First-principles data

Q: What does DFT (PBEsol) give for Rh2Sn6Ge [Pmmn]?
A: The density is 7.98 g cm⁻³ and the electronic density of states at the Fermi level N(E$_{F}$) is 0.39 per eV per atom.

Task: estimate the r2SCAN meta-GGA result for orthorhombic CdHg$_{2}$F$_{6}$ [No. 64].
Answer: density 8.51 g cm⁻³, ΔE vs. competing phases 19 meV/atom and atomization energy per atom 2.70 eV atom⁻¹